Computed values

[harmonic transition-state theory on optB88-vdW//rev-vdW-DF2] Ru(CHD)* → Ru(cyclo-CH2CHCHCHCHCH)* + H* step on Ru(10-15), chd: 1,3-cyclohexadiene (remark: the same calculation in rev-vdW-DF2 missed its lab check on barriers; an adsorbate's ring lies on the surface, and has nearly left its metal): log10 of the backward rate constant in s⁻¹ (300 °C, per site at unit coverages) = 6.1
[harmonic transition-state theory on optB88-vdW//rev-vdW-DF2] reaction Al(CH3)3* → Al(CH3)2* + CH3* on the Al/Ni termination of NiAl(110) precovered by CH2CHCH2 at 3.2 per nm², 0.94 nm² cell (remark: the same calculation in rev-vdW-DF2 missed its lab check on clean surfaces' barriers; the saddle has no imaginary mode on a rigid slab): log10 of the backward rate constant in s⁻¹ (300 °C, per site at unit coverages) = 6.6
[harmonic transition-state theory on optB88-vdW//rev-vdW-DF2] dissociation of adsorbed Si2H6 into adsorbed SiH3SiH2 and H on F-covered, Si-terminated tetragonal MoSi2(112) (16.9 F nm⁻²), 1.24 nm² cell (remark: the same calculation in rev-vdW-DF2 missed its lab check on clean surfaces' barriers; the surface itself rearranges; the layer rearranges into a higher form than its reference, and a lower one may exist; the layer has a lower arrangement that the search missed; may include a further rebuilding of the surface): log10 of the backward rate constant in s⁻¹ (300 °C, per site at unit coverages) = 7.3
[harmonic transition-state theory on r2SCAN+rVV10//rev-vdW-DF2] cyclo[C(CH2CH3)CH2CH2CH2CH2]* → cyclo[C(CH2CH3)CH2CH2CH2CH]* + H* on Al/Ru-terminated RuAl(110) (remark: the same calculation in rev-vdW-DF2 missed its lab check on barriers; the slab's lower magnetic state isn't used): log10 of the backward rate constant in s⁻¹ (300 °C, per site at unit coverages) = 5.6
[harmonic transition-state theory on r2SCAN+rVV10//rev-vdW-DF2] the reaction CH3CH2I* → CH2CH2I* + H* on Ir(111) precovered with 3.1 acac per nm², 1.61 nm² cell, acac: acetylacetonate (remark: the same calculation in rev-vdW-DF2 missed its lab check on clean surfaces' barriers; the layer rearranges into a higher form than its reference, and a lower one may exist; an adsorbed state may be short-lived; the layer rearranges into a lower form than its reference; the layer has a lower arrangement that the search missed; the barrier may be too high, as the path starts above the reactants' lowest state; the search may have missed a lower arrangement of the layer): log10 of the backward rate constant in s⁻¹ (300 °C, per site at unit coverages) = 0.3
[harmonic transition-state theory on optB88-vdW//rev-vdW-DF2] dissociative step H2* → 2 H* on the Rh(111) slab precovered to 2.5 Me-amd nm⁻², 1.57 nm² cell, Me-amd: N,N'-dimethylacetamidinate (remark: the same calculation in rev-vdW-DF2 missed its lab check on clean surfaces' barriers): log10 of the backward rate constant in s⁻¹ (300 °C, per site at unit coverages) = 8.1, log10 of the reaction probability per collision from the gas (300 °C, if the layer doesn't block it) = -0.1
[harmonic transition-state theory on RPBE//rev-vdW-DF2] surface reaction HCOOH(ads) → HCO(ads) + OH(ads) on N(CH3)2-covered Mo(110) (4.5 N(CH3)2 per nm²), 1.12 nm² cell (remark: the layer rearranges into a higher form than its reference, and a lower one may exist): log10 of the backward rate constant in s⁻¹ (300 °C, per site at unit coverages) = -3.0
[harmonic transition-state theory on rev-vdW-DF2] reaction ZrCp2Cl2* + AlCl2* → ZrCp2Cl* + AlCl3* on Al-terminated D023-ZrAl3(110) (remark: this method missed its lab check on barriers): log10 of the backward rate constant in s⁻¹ (300 °C, per site at unit coverages) = 9.0
[harmonic transition-state theory on RPBE//rev-vdW-DF2] the reaction W(C6H6)2* → W(C6H6)* + C6H6* on W(110) (remark: an adsorbate's ring lies on the surface, and has nearly left its metal; the path may rise further; only an estimate, as no saddle converged): log10 of the backward rate constant in s⁻¹ (300 °C, per site at unit coverages) = -23.7
[harmonic transition-state theory on r2SCAN+rVV10//rev-vdW-DF2] elementary step Si3H8* → SiH3SiH2SiH2* + H* on NiSi(111) (Ni/Si termination, Cl precoverage 6.9 nm⁻²), 1.16 nm² cell (remark: the same calculation in rev-vdW-DF2 missed its lab check on clean surfaces' barriers; the layer rearranges into a higher form than its reference, and a lower one may exist): log10 of the backward rate constant in s⁻¹ (300 °C, per site at unit coverages) = 9.0